| crystal | symmetry | functional | formation energy per atom [eV atom⁻¹] | observed |
|---|---|---|---|---|
| MoCl2 | P-1 | r2SCAN+U+rVV10 | -0.99 | MoCl2 (Cmce): formation enthalpy -285.8 kJ/mol (298.15 K) |
| Ti2O3F | Imm2 | r2SCAN | -3.28 | - |
| trigonal NpOsPt | P3m1 | PBE | -0.26 | - |
| orthorhombic BaCoS2 | Cmcm | HSE06 | -1.58 | - |